Calculated properties

## CoH₂O₂ in #12
r²SCAN+U+rVV10 results
number of electrons in occupied 3d states per Co atom: 7.2
band center ε_3d − E_VBM of occupied Co states: -2.42 eV
number of electrons in occupied 2p states per O atom: 5.2
band center ε_2p − E_VBM of occupied O states: -4.15 eV
number of electrons in occupied 1s states per H atom: 0.3
band center ε_1s − E_VBM of occupied H states: -6.92 eV